Relaxed structures from a DFT study of the aqueous cleavage of the Ge-O bond of GeF3-OSi(OH)3 (a cluster model of a silicate of Ge) by water; 3 further explicit waters

They can include metastable forms and fragments. Learned potentials proposed many of the starting structures.

The reactants' complex (3 F, 1 Ge, 11 H, 8 O and 1 Si atoms, singlet), relaxed in B3LYP-D4 in a continuum of water:
24
pbc="F F F"
O 0.434 1.678 -2.005
Si 0.08 0.266 -1.308
O 1.31 -0.227 -0.35
O -0.312 -0.776 -2.485
O -1.263 0.435 -0.325
Ge -1.654 0.632 1.331
F -0.745 -0.375 2.409
F -1.454 2.251 1.906
F -3.317 0.244 1.596
O 1.962 1.734 1.553
O 0.993 3.589 -0.227
O 0.767 -2.598 0.724
O -0.836 -3.251 -1.472
H 0.633 2.449 -1.398
H 1.19 -1.116 0.099
H -0.534 -1.702 -2.212
H 1.791 0.963 0.968
H 1.406 1.583 2.333
H 0.182 3.997 0.113
H 1.329 3.024 0.514
H 0.202 -2.423 1.493
H 0.16 -2.954 0.036
H -0.545 -4.012 -1.999
H -1.778 -3.411 -1.295

The products' complex (3 F, 1 Ge, 11 H, 8 O and 1 Si atoms, singlet), relaxed in B3LYP-D4 in a continuum of water:
24
pbc="F F F"
O -1.062 1.947 1.104
Si -1.846 1.299 -0.162
O -3.389 1.83 -0.159
O -1.719 -0.341 -0.123
O -1.237 1.705 -1.633
Ge 1.444 -1.113 1.919
F 1.487 -1.927 3.492
F 3.259 -0.897 1.977
F -0.386 -1.367 1.901
O 0.844 0.352 -2.853
O 1.563 -2.155 0.452
O 1.157 0.656 1.877
O 0.025 -1.673 -1.571
H -0.222 1.513 1.407
H -3.891 1.813 0.67
H -1.355 -0.738 0.706
H 0.177 0.967 -2.466
H 1.706 0.681 -2.554
H -0.754 -1.225 -1.116
H 0.665 -1.893 -0.807
H -1.406 2.595 -1.981
H 1.994 1.149 1.862
H 0.455 -0.908 -2.129
H 2.492 -2.27 0.189

An intermediate (3 F, 1 Ge, 11 H, 8 O and 1 Si atoms, singlet), relaxed in B3LYP-D4 in a continuum of water:
24
pbc="F F F"
O 0.583 -1.71 -2.867
Si 0.916 -0.471 -1.851
O 2.522 -0.152 -1.924
O -0.002 0.787 -2.392
O 0.434 -0.727 -0.336
Ge 1.082 -0.539 1.348
F 1.474 -0.214 3.087
F 1.757 -2.206 1.457
F 2.68 0.163 0.813
O -2.733 -0.38 0.77
O -0.657 -1.208 1.989
O 0.355 1.33 1.38
O -1.52 1.786 -0.375
H 1.138 -2.503 -2.83
H 2.914 0.084 -1.061
H 0.056 1.076 -3.315
H -2.424 0.415 0.271
H -1.503 -0.883 1.489
H -0.798 -1.064 2.941
H -3.026 -1.014 0.097
H -0.4 1.553 0.741
H 0.103 1.639 2.266
H -1.067 1.56 -1.223
H -1.886 2.679 -0.475

An intermediate (3 F, 1 Ge, 11 H, 8 O and 1 Si atoms, singlet), relaxed in B3LYP-D4 in a continuum of water:
24
pbc="F F F"
O 1.86 0.31 -1.168
Si 2.003 -0.734 0.102
O 2.271 -2.272 -0.377
O 3.278 -0.198 0.966
O 0.604 -0.599 0.907
Ge -0.978 -1.409 0.981
F -1.726 0.096 1.72
F -0.295 -2.982 0.276
F -1.317 -2.273 2.488
O -0.068 2.114 -1.143
O -2.14 0.88 -1.926
O -0.572 2.506 1.325
O -2.197 -1.329 -0.33
H 2.615 0.476 -1.754
H 1.479 -2.843 -0.328
H 3.646 -0.763 1.662
H -0.922 1.627 -1.483
H 0.689 1.455 -1.195
H -2.945 1.4 -1.776
H -2.22 0.086 -1.339
H -0.225 2.311 -0.14
H 0.228 2.601 1.866
H -2.109 -2.1 -0.915
H -0.96 1.638 1.579

The products' complex (3 F, 1 Ge, 11 H, 8 O and 1 Si atoms, singlet), relaxed in B3LYP-D4 in a continuum of water:
24
pbc="F F F"
O -1.84 -0.867 3.335
Si -1.517 -0.363 1.818
O -0.243 0.635 1.719
O -2.913 0.376 1.41
O -1.155 -1.628 0.814
Ge 1.829 -0.333 -1.492
F 1.492 -0.809 -3.209
F 3.302 -1.379 -1.461
F 2.758 1.138 -1.984
O -0.27 2.705 -0.111
O 0.108 0.673 -1.657
O 0.724 -1.924 -1.002
O 1.847 0.036 0.303
H -1.141 -1.309 3.84
H 0.572 0.367 1.188
H -2.986 0.79 0.537
H -1.121 3.146 -0.265
H -0.393 2.172 0.706
H -0.12 0.885 -2.578
H -1.763 -2.383 0.762
H 0.005 -1.785 -0.312
H 0.302 -2.333 -1.777
H 2.548 0.674 0.51
H -0.026 1.516 -1.094

An intermediate (3 F, 1 Ge, 11 H, 8 O and 1 Si atoms, singlet), relaxed in B3LYP-D4 in a continuum of water:
24
pbc="F F F"
O -1.57 0.496 -1.882
Si -0.169 1.295 -1.672
O 0.106 2.005 -3.116
O -0.242 2.449 -0.514
O 1.02 0.229 -1.301
Ge 2.327 -0.009 -0.151
F 3.658 0.528 -1.232
F 2.991 -1.646 -0.133
F 2.737 1.277 0.992
O -2.352 -0.656 0.461
O -0.74 1.057 1.826
O 1.157 -0.656 1.282
O -0.416 -2.64 0.549
H -1.947 0.047 -1.084
H 0.944 2.471 -3.257
H -0.411 2.133 0.403
H -1.802 -1.471 0.522
H -3.268 -0.932 0.617
H -0.95 1.367 2.72
H -1.5 0.5 1.524
H 0.614 -1.462 1.015
H 0.487 0.03 1.604
H -0.201 -3.013 -0.322
H -0.473 -3.4 1.15

An intermediate (3 F, 1 Ge, 11 H, 8 O and 1 Si atoms, singlet), relaxed in B3LYP-D4 in a continuum of water:
24
pbc="F F F"
O -1.137 -0.477 2.86
Si 0.354 -0.159 2.286
O 1.204 -1.471 2.734
O 0.987 1.236 2.821
O 0.343 -0.045 0.616
Ge -0.211 1.597 -0.422
F 0.947 1.075 -1.702
F -0.871 2.936 -1.431
F -1.479 1.796 0.862
O -0.613 -1.426 -2.958
O -1.541 0.395 -1.303
O 0.968 2.621 0.534
O 0.914 -2.067 -0.761
H -1.836 0.147 2.61
H 2.167 -1.469 2.625
H 1.105 1.912 2.1
H -0.131 -1.079 -3.727
H -1.276 -2.038 -3.319
H 0.397 -1.982 -1.596
H -2.113 -0.076 -0.672
H 0.566 -0.899 0.048
H 1.833 2.654 0.095
H 0.612 -2.89 -0.345
H -1.188 -0.289 -1.956

An intermediate (3 F, 1 Ge, 11 H, 8 O and 1 Si atoms, singlet), relaxed in B3LYP-D4 in a continuum of water:
24
pbc="F F F"
O -2.144 -1.273 -0.366
Si -1.893 0.11 0.452
O -0.724 0.013 1.579
O -3.36 0.443 1.062
O -1.36 1.341 -0.551
Ge 0.729 1.546 -1.256
F 0.424 3.326 -1.071
F -0.093 1.601 -2.874
F 2.378 1.765 -1.946
O 2.125 -1.838 -0.042
O 1.213 1.388 0.514
O 0.701 -0.322 -1.331
O 0.683 -2.312 1.995
H -1.392 -1.611 -0.878
H 0.1 0.542 1.334
H -3.468 1.197 1.661
H 1.527 -1.138 -0.627
H 1.574 -2.073 0.806
H 0.135 -3.104 1.876
H 1.295 2.269 0.912
H 0.527 -0.646 -2.228
H -1.971 1.706 -1.213
H 0.061 -1.547 1.944
H 2.935 -1.383 0.247
